With ωB97X-D3(BJ), we obtain for the product complex of the gas-phase ligand exchange NbBr₅ + Al(N(CH₃)₂)3 → Nb(N(CH₃)₂)Br₄ + Al(N(CH₃)₂)2Br (singlet state) a Nb–Br distance (bond broken in the reaction) of 4.24 Å, a Nb-Br Mayer bond order (bond broken by the reaction) of 0.03, an Al–N distance (bond broken in the reaction) of 3.80 Å, an Al-N Mayer bond order (bond broken by the reaction) of 0.00, a Nb-N bond distance (bond that forms during the reaction) of 1.86 Å and a Mayer bond index of the Nb-N bond that the reaction creates of 1.41.

Calculations on the transition state of the gas-phase ligand exchange NbBr5 + SiH2I2 → NbBr4I + SiH2BrI (singlet path) with ωB97X-D3(BJ) yield a breaking Nb–Br bond length of 2.71 Å, a Mayer bond order for the Nb-Br bond being cleaved of 0.62, a breaking Si–I bond length of 2.71 Å, a Mayer bond order for the Si-I bond being cleaved of 0.64, an incipient Nb–I bond distance of 2.81 Å and a BO_Mayer(Nb–I) of the forming bond of 0.83.